DFT results

1. IrBiP [P21/c, monoclinic], holes: r2SCAN with spin–orbit coupling (remark: The undoped crystal's own electrons and holes change the coefficient by 10 μV/K or more up to 10¹⁸ per cm³ at 300 K, up to 10¹⁹ at 600 K and up to 10²⁰ at 900 K, and the second set's often at heavier doping and lower temperature too. Those values, of which some even have their sign reversed, hang on the gap, and on giving electrons and holes the same relaxation time. r2SCAN usually makes a gap too narrow. HSE06 gives these bands a gap of 0.44 eV) Seebeck coefficient at 600 K (doping 1e+18 per cm³) 40 μV/K, Seebeck coefficient at 600 K (doping 1e+19 per cm³) 181 μV/K, Seebeck coefficient at 600 K (doping 1e+20 per cm³) 230 μV/K, Seebeck coefficient at 600 K (doping 1e+21 per cm³) 85 μV/K
2. Cd4TeSe3 [R3m], holes: r2SCAN with spin–orbit coupling (remark: The undoped crystal's own electrons and holes change the coefficient by 10 μV/K or more up to 10¹⁹ per cm³ at 600 K and up to 10¹⁹ at 900 K, and the second set's often at heavier doping and lower temperature too. Those values, of which some even have their sign reversed, hang on the gap, and on giving electrons and holes the same relaxation time. r2SCAN usually makes a gap too narrow. HSE06 gives these bands a gap of 0.63 eV) Seebeck coefficient at 600 K (doping 1e+18 per cm³) 45 μV/K, Seebeck coefficient at 600 K (doping 1e+19 per cm³) 263 μV/K, Seebeck coefficient at 600 K (doping 1e+20 per cm³) 96 μV/K
3. potassium peroxide (K2O2) [Cmce, orthorhombic], holes: r2SCAN with spin–orbit coupling (remark: The holes are so heavy that they may hop rather than move in bands, which the calculation assumes) Seebeck coefficient at 600 K (doping 1e+18 per cm³) 887 μV/K, Seebeck coefficient at 600 K (doping 1e+19 per cm³) 688 μV/K, Seebeck coefficient at 600 K (doping 1e+20 per cm³) 490 μV/K, Seebeck coefficient at 600 K (doping 1e+21 per cm³) 292 μV/K
4. Rb2Si4O9 [P63/m], holes: HSE06 with spin–orbit coupling Seebeck coefficient at 600 K (doping 1e+18 per cm³) 769 μV/K, Seebeck coefficient at 600 K (doping 1e+19 per cm³) 570 μV/K, Seebeck coefficient at 600 K (doping 1e+20 per cm³) 372 μV/K, Seebeck coefficient at 600 K (doping 1e+21 per cm³) 178 μV/K
5. SrTa2N4 [Cmcm], holes: HSE06 with spin–orbit coupling Seebeck coefficient at 600 K (doping 1e+18 per cm³) 720 μV/K, Seebeck coefficient at 600 K (doping 1e+19 per cm³) 522 μV/K, Seebeck coefficient at 600 K (doping 1e+20 per cm³) 327 μV/K, Seebeck coefficient at 600 K (doping 1e+21 per cm³) 149 μV/K
6. NaInSe2 [R-3m, rhombohedral], holes: HSE06 with spin–orbit coupling Seebeck coefficient at 600 K (doping 1e+18 per cm³) 744 μV/K, Seebeck coefficient at 600 K (doping 1e+19 per cm³) 546 μV/K, Seebeck coefficient at 600 K (doping 1e+20 per cm³) 349 μV/K, Seebeck coefficient at 600 K (doping 1e+21 per cm³) 159 μV/K
7. CaAgVO4 [Pnma, orthorhombic], conduction electrons: HSE06 with spin–orbit coupling Seebeck coefficient at 600 K (doping 1e+18 per cm³) -675 μV/K, Seebeck coefficient at 600 K (doping 1e+19 per cm³) -477 μV/K, Seebeck coefficient at 600 K (doping 1e+20 per cm³) -282 μV/K, Seebeck coefficient at 600 K (doping 1e+21 per cm³) -110 μV/K
8. double perovskite Sr2InSbO6, conduction electrons: r2SCAN with spin–orbit coupling Seebeck coefficient at 600 K (doping 1e+18 per cm³) -458 μV/K, Seebeck coefficient at 600 K (doping 1e+19 per cm³) -264 μV/K, Seebeck coefficient at 600 K (doping 1e+20 per cm³) -100 μV/K
9. magnesium hexafluoroantimonate (MgSb2F12) [P-1, triclinic], holes: HSE06 with spin–orbit coupling (remark: The holes are so heavy that they may hop rather than move in bands, which the calculation assumes) Seebeck coefficient at 600 K (doping 1e+18 per cm³) 864 μV/K, Seebeck coefficient at 600 K (doping 1e+19 per cm³) 666 μV/K, Seebeck coefficient at 600 K (doping 1e+20 per cm³) 468 μV/K, Seebeck coefficient at 600 K (doping 1e+21 per cm³) 273 μV/K
10. CuNiSbS3 [P212121, orthorhombic], conduction electrons: r2SCAN with spin–orbit coupling (remark: The undoped crystal's own electrons and holes change the coefficient by 10 μV/K or more up to 10¹⁹ per cm³ at 600 K and up to 10²⁰ at 900 K, and the second set's often at heavier doping and lower temperature too. Those values, of which some even have their sign reversed, hang on the gap, and on giving electrons and holes the same relaxation time. r2SCAN usually makes a gap too narrow. HSE06 gives these bands a gap of 1.39 eV) Seebeck coefficient at 600 K (doping 1e+18 per cm³) -99 μV/K, Seebeck coefficient at 600 K (doping 1e+19 per cm³) -432 μV/K, Seebeck coefficient at 600 K (doping 1e+20 per cm³) -309 μV/K, Seebeck coefficient at 600 K (doping 1e+21 per cm³) -138 μV/K
11. CuInTeS [I212121, orthorhombic], holes: HSE06 with spin–orbit coupling Seebeck coefficient at 600 K (doping 1e+18 per cm³) 523 μV/K, Seebeck coefficient at 600 K (doping 1e+19 per cm³) 334 μV/K, Seebeck coefficient at 600 K (doping 1e+20 per cm³) 189 μV/K, Seebeck coefficient at 600 K (doping 1e+21 per cm³) 95 μV/K
12. BaVO2(PO4) [P21/c, monoclinic], holes: r2SCAN with spin–orbit coupling Seebeck coefficient at 600 K (doping 1e+18 per cm³) 744 μV/K, Seebeck coefficient at 600 K (doping 1e+19 per cm³) 546 μV/K, Seebeck coefficient at 600 K (doping 1e+20 per cm³) 349 μV/K, Seebeck coefficient at 600 K (doping 1e+21 per cm³) 158 μV/K
13. Cs2Ni3Se4 [Fmmm, orthorhombic], conduction electrons: r2SCAN with spin–orbit coupling (remark: The undoped crystal's own electrons and holes change the coefficient by 10 μV/K or more up to 10¹⁸ per cm³ at 600 K and up to 10¹⁹ at 900 K, and the second set's often at heavier doping and lower temperature too. Those values hang on the gap, and on giving electrons and holes the same relaxation time. r2SCAN usually makes a gap too narrow. HSE06 gives these bands a gap of 1.93 eV) Seebeck coefficient at 600 K (doping 1e+18 per cm³) -713 μV/K, Seebeck coefficient at 600 K (doping 1e+19 per cm³) -546 μV/K, Seebeck coefficient at 600 K (doping 1e+20 per cm³) -348 μV/K, Seebeck coefficient at 600 K (doping 1e+21 per cm³) -152 μV/K
14. CuAu-ordered GaAs0.5P0.5, holes: HSE06 with spin–orbit coupling Seebeck coefficient at 600 K (doping 1e+18 per cm³) 569 μV/K, Seebeck coefficient at 600 K (doping 1e+19 per cm³) 374 μV/K, Seebeck coefficient at 600 K (doping 1e+20 per cm³) 197 μV/K, Seebeck coefficient at 600 K (doping 1e+21 per cm³) 76 μV/K
15. Cs2LiPO4 [Cmc21, orthorhombic], conduction electrons: r2SCAN with spin–orbit coupling Seebeck coefficient at 600 K (doping 1e+18 per cm³) -480 μV/K, Seebeck coefficient at 600 K (doping 1e+19 per cm³) -285 μV/K, Seebeck coefficient at 600 K (doping 1e+20 per cm³) -114 μV/K
16. thallium lead iodide (TlPbI3) [Cmcm, orthorhombic], conduction electrons: r2SCAN with spin–orbit coupling Seebeck coefficient at 600 K (doping 1e+18 per cm³) -456 μV/K, Seebeck coefficient at 600 K (doping 1e+19 per cm³) -263 μV/K, Seebeck coefficient at 600 K (doping 1e+20 per cm³) -107 μV/K, Seebeck coefficient at 600 K (doping 1e+21 per cm³) -71 μV/K